Crystal; Case; Theory; Remark; In 3d XPS binding energy shift vs. the mean over In atoms in the defect-free film [eV]
low-density amorphous InGaZnO4 (5.24 g/cm³); "In atom (with a share of the trapped electrons; neighbours O at 2.09, 2.17, 2.23 and 2.46 Å; nearest metal In at 2.96 Å; 2.99 Å from the defect) at interstitial H (charge -1; as a hydroxyl; nearest metals Ga at 2.5 Å, In at 2.6 Å, Zn at 2.8 Å, In at 3.0 Å and In at 3.1 Å)"; HSE06 ΔSCF on r²SCAN geometries; "not checked against measurements; a learned potential made the glass; metals trap two of the electrons, and in HSE06 such forms are almost never as stable as charge +1; without the cell's charged background, about 0.2 eV higher per unit of positive charge"; -0.12